O-site N dopant in a-InGaZnO₄, charge +1, as N bonded to an O, with O bonded to Zn at 1.93 Å, Zn at 2.14 Å, In at 2.53 Å, and N bonded to Ga at 1.89 Å, In at 2.11 Å, Zn at 2.19 Å / r2SCAN (remark: a learned potential made the glass) / O-N bond length 1.527 angstrom / highest harmonic wavenumber of the defect with the host atoms frozen 778 cm-1 / net atomic charge of that O from Bader analysis -0.87 e / net atomic charge of that N from Bader analysis -0.89 e